Computed values

Within r²SCAN+U, CoTi₃V₂(PO₄)₆ [P1, triclinic] is found to have a modulus of rigidity (G) of 63.9 GPa, a modulus of elasticity of 166 GPa, a Poisson ratio of 0.30, a ρ_calc of 3.31 g/cm^3, a bulk modulus (K) of 134 GPa and a universal anisotropy index A^U of 0.05. L12 TiCo3 [Pm-3m] was studied in DFT-r2SCAN, where its modulus of rigidity (G) equals 63.4 GPa, its modulus of elasticity equals 172 GPa, its Poisson ratio equals 0.36, its ρ_calc equals 8.08 g/cm^3, its bulk modulus (K) equals 201 GPa and its universal anisotropy index A^U equals 7.8. AuCu3-type TmTl₃ was studied in DFT-r2SCAN, where its modulus of rigidity (G) equals 15.3 GPa, its modulus of elasticity equals 42.1 GPa, its Poisson ratio equals 0.37, its ρ_calc equals 12.5 g/cm^3, its bulk modulus (K) equals 55.7 GPa and its universal anisotropy index A^U equals 0.50. Within DFT-r2SCAN, Pt₅S₄ [P2₁/c, monoclinic] is found to have a modulus of rigidity (G) of 67.2 GPa, a modulus of elasticity of 177 GPa, a Poisson ratio of 0.32, a ρ_calc of 12.1 g/cm^3, a bulk modulus (K) of 162 GPa and a universal anisotropy index A^U of 0.97. Within r²SCAN+rVV10, LaYGeSe [R3m] is found to have a modulus of rigidity (G) of 40.3 GPa, a modulus of elasticity of 101 GPa, a Poisson ratio of 0.25, a ρ_calc of 5.78 g/cm^3, a bulk modulus (K) of 67.0 GPa and a universal anisotropy index A^U of 0.91. Within r²SCAN+rVV10, ZnTa₄Te₄Se₄ [F4̄3m, cubic] is found to have a modulus of rigidity (G) of 36.9 GPa, a modulus of elasticity of 93.8 GPa, a Poisson ratio of 0.27, a ρ_calc of 8.35 g/cm^3, a bulk modulus (K) of 68.2 GPa and a universal anisotropy index A^U of 0.22. Y₃AuSe₂ [Immm, orthorhombic] was studied in r²SCAN+rVV10, where its modulus of rigidity (G) equals 38.8 GPa, its modulus of elasticity equals 99.7 GPa, its Poisson ratio equals 0.28, its ρ_calc equals 7.01 g/cm^3, its bulk modulus (K) equals 77.2 GPa and its universal anisotropy index A^U equals 1.1. Mn₂Fe₂Co₂GaAl [P4̄m2, tetragonal] was studied in DFT-r2SCAN, where its modulus of rigidity (G) equals 100 GPa, its modulus of elasticity equals 239 GPa, its Poisson ratio equals 0.19, its ρ_calc equals 7.52 g/cm^3, its bulk modulus (K) equals 130 GPa and its universal anisotropy index A^U equals 0.82. Ca₃GeTe₄ [Pmn2₁, orthorhombic] was studied in r²SCAN+rVV10, where its modulus of rigidity (G) equals 24.1 GPa, its modulus of elasticity equals 59.8 GPa, its Poisson ratio equals 0.24, its ρ_calc equals 4.66 g/cm^3, its bulk modulus (K) equals 38.6 GPa and its universal anisotropy index A^U equals 1.1. Within r²SCAN+rVV10, La₅RuSe₄ [I4/m, tetragonal] is found to have a modulus of rigidity (G) of 32.7 GPa, a modulus of elasticity of 83.6 GPa, a Poisson ratio of 0.28, a ρ_calc of 6.51 g/cm^3, a bulk modulus (K) of 62.1 GPa and a universal anisotropy index A^U of 0.85. Zr2PdCu3Al2 [P3m1] was studied in DFT-r2SCAN, where its modulus of rigidity (G) equals 69.7 GPa, its modulus of elasticity equals 180 GPa, its Poisson ratio equals 0.29, its ρ_calc equals 7.02 g/cm^3, its bulk modulus (K) equals 142 GPa and its universal anisotropy index A^U equals 0.06. Within DFT-r2SCAN, ordered Sc₀.₅Al₀.₅N [Pmc2₁, orthorhombic] is found to have a modulus of rigidity (G) of 56.7 GPa, a modulus of elasticity of 152 GPa, a Poisson ratio of 0.34, a ρ_calc of 3.42 g/cm^3, a bulk modulus (K) of 143 GPa and a universal anisotropy index A^U of 3.0. Within DFT-r2SCAN, Mg₄PdGa₂ [Cmmm, orthorhombic] is found to have a modulus of rigidity (G) of 43.2 GPa, a modulus of elasticity of 106 GPa, a Poisson ratio of 0.22, a ρ_calc of 4.33 g/cm^3, a bulk modulus (K) of 64.0 GPa and a universal anisotropy index A^U of 0.31. Within r²SCAN+rVV10, NbMo₂Se₄S₂ [R3m, rhombohedral] is found to have a modulus of rigidity (G) of 30.8 GPa, a modulus of elasticity of 77.0 GPa, a Poisson ratio of 0.25, a ρ_calc of 6.05 g/cm^3, a bulk modulus (K) of 39.5 GPa and a universal anisotropy index A^U of 4.8. YSc₂Pt₂In₃ [Amm2, orthorhombic] was studied in DFT-r2SCAN, where its modulus of rigidity (G) equals 42.0 GPa, its modulus of elasticity equals 110 GPa, its Poisson ratio equals 0.31, its ρ_calc equals 8.91 g/cm^3, its bulk modulus (K) equals 95.2 GPa and its universal anisotropy index A^U equals 0.33. Within DFT-r2SCAN, Hf₃Cu₄ [I4/mmm, tetragonal] is found to have a modulus of rigidity (G) of 59.9 GPa, a modulus of elasticity of 157 GPa, a Poisson ratio of 0.31, a ρ_calc of 11.8 g/cm^3, a bulk modulus (K) of 140 GPa and a universal anisotropy index A^U of 0.43. Within DFT-r2SCAN, PdHfF₆ [P3̄1c, trigonal] is found to have a modulus of rigidity (G) of 21.5 GPa, a modulus of elasticity of 53.1 GPa, a Poisson ratio of 0.23, a ρ_calc of 5.74 g/cm^3, a bulk modulus (K) of 31.1 GPa and a universal anisotropy index A^U of 1.9. Within DFT-r2SCAN, MgTi2O5 [P21] is found to have a modulus of rigidity (G) of 78.6 GPa, a modulus of elasticity of 205 GPa, a Poisson ratio of 0.30, a ρ_calc of 3.66 g/cm^3, a bulk modulus (K) of 172 GPa and a universal anisotropy index A^U of 0.30. In experiments on MgTi2O5 (Cmcm), the Young's modulus is 250 GPa (298 K) and the density is 3.58 g/cm³. In experiments on MgTi2O5 (karrooite (pseudobrookite type), Cmcm), the bulk modulus is 158 GPa (disordered cations, K' fixed at 4, high-pressure X-ray diffraction). BaPdGe2Si [I4mm] was studied in DFT-r2SCAN, where its modulus of rigidity (G) equals 41.9 GPa, its modulus of elasticity equals 107 GPa, its Poisson ratio equals 0.28, its ρ_calc equals 6.58 g/cm^3, its bulk modulus (K) equals 80.1 GPa and its universal anisotropy index A^U equals 0.13. MnCoNi4 [Pmmm] was studied in DFT-r2SCAN, where its modulus of rigidity (G) equals 90.9 GPa, its modulus of elasticity equals 235 GPa, its Poisson ratio equals 0.29, its ρ_calc equals 8.73 g/cm^3, its bulk modulus (K) equals 190 GPa and its universal anisotropy index A^U equals 1.5. Within DFT-r2SCAN, La₃Ga₅SnO₁₄ [P321, trigonal] is found to have a modulus of rigidity (G) of 47.3 GPa, a modulus of elasticity of 127 GPa, a Poisson ratio of 0.35, a ρ_calc of 6.00 g/cm^3, a bulk modulus (K) of 137 GPa and a universal anisotropy index A^U of 0.40. Sc₆SbP₃S₂ [C2/m, monoclinic] was studied in DFT-r2SCAN, where its modulus of rigidity (G) equals 63.7 GPa, its modulus of elasticity equals 156 GPa, its Poisson ratio equals 0.22, its ρ_calc equals 3.88 g/cm^3, its bulk modulus (K) equals 94.2 GPa and its universal anisotropy index A^U equals 0.36. Within DFT-r2SCAN, Ca₂Ir₃PtGa₄ [P4̄m2, tetragonal] is found to have a modulus of rigidity (G) of 35.4 GPa, a modulus of elasticity of 97.5 GPa, a Poisson ratio of 0.38, a ρ_calc of 10.3 g/cm^3, a bulk modulus (K) of 130 GPa and a universal anisotropy index A^U of 0.25. NiIr₃Ga₄ [I4/mmm, tetragonal] was studied in DFT-r2SCAN, where its modulus of rigidity (G) equals 68.4 GPa, its modulus of elasticity equals 185 GPa, its Poisson ratio equals 0.35, its ρ_calc equals 14 g/cm^3, its bulk modulus (K) equals 209 GPa and its universal anisotropy index A^U equals 1.1. Within DFT-r2SCAN, LaRh₂As [Cmcm, orthorhombic] is found to have a modulus of rigidity (G) of 51.1 GPa, a modulus of elasticity of 136 GPa, a Poisson ratio of 0.33, a ρ_calc of 8.97 g/cm^3, a bulk modulus (K) of 136 GPa and a universal anisotropy index A^U of 0.17. LiBa₃TaO₆ [R3̄c, rhombohedral] was studied in DFT-r2SCAN, where its modulus of rigidity (G) equals 31.3 GPa, its modulus of elasticity equals 84.5 GPa, its Poisson ratio equals 0.35, its ρ_calc equals 6.52 g/cm^3, its bulk modulus (K) equals 91.5 GPa and its universal anisotropy index A^U equals 1.9. ytterbium oxychloride (YbOCl) [R3̄m, rhombohedral] was studied in r²SCAN+rVV10, where its modulus of rigidity (G) equals 24.0 GPa, its modulus of elasticity equals 61.1 GPa, its Poisson ratio equals 0.27, its ρ_calc equals 6.81 g/cm^3, its bulk modulus (K) equals 35.9 GPa and its universal anisotropy index A^U equals 3.8. Sr₅SnS₆ [C2/m, monoclinic] was studied in r²SCAN+rVV10, where its modulus of rigidity (G) equals 33.7 GPa, its modulus of elasticity equals 84.1 GPa, its Poisson ratio equals 0.25, its ρ_calc equals 3.86 g/cm^3, its bulk modulus (K) equals 55.5 GPa and its universal anisotropy index A^U equals 0.86. NiIr₅ [Cm, monoclinic] was studied in DFT-r2SCAN, where its modulus of rigidity (G) equals 141 GPa, its modulus of elasticity equals 370 GPa, its Poisson ratio equals 0.32, its ρ_calc equals 20.5 g/cm^3, its bulk modulus (K) equals 335 GPa and its universal anisotropy index A^U equals 0.48. Within DFT-r2SCAN, Pb₃Zr₂TiO₉ [P3m1, trigonal] is found to have a modulus of rigidity (G) of 36.1 GPa, a modulus of elasticity of 99.0 GPa, a Poisson ratio of 0.37, a ρ_calc of 7.92 g/cm^3, a bulk modulus (K) of 128 GPa and a universal anisotropy index A^U of 3.9. Within DFT-r2SCAN, ordered Sr₀.₅Ca₀.₅Mg₂ [F4̄3m, cubic] is found to have a modulus of rigidity (G) of 19.1 GPa, a modulus of elasticity of 47.0 GPa, a Poisson ratio of 0.23, a ρ_calc of 2.08 g/cm^3, a bulk modulus (K) of 29.1 GPa and a universal anisotropy index A^U of 0.58. Within DFT-r2SCAN, Zr₅Mo [C2/m, monoclinic] is found to have a modulus of rigidity (G) of 40.9 GPa, a modulus of elasticity of 108 GPa, a Poisson ratio of 0.32, a ρ_calc of 7.00 g/cm^3, a bulk modulus (K) of 97.2 GPa and a universal anisotropy index A^U of 0.28.